AFQMC predicts that α-dimagnesium tricarbide has an atomisation energy per atom of 5.061 eV atom⁻¹.
PBEsol predicts that the (10-11) surface of La4Ga2Al in R-3m (13.3 Å film) has a DOS near EF (about ±0.2 eV) of 0.842 states/eV per atom.
PBEsol+DMFT gives a neutral Te vacancy in NiTeS2 in R-3m (28-atom cell) a largest long-lived d-shell local moment in the paramagnetic state of 0.276 μB and a largest instantaneous d-shell magnetic moment of 1.139 μB.
HSE06 gives the Hg_{In} defect in a sheet of InSbSe₃ (1 in 4) (remark: doubtful) an electron work function of 5.78 eV.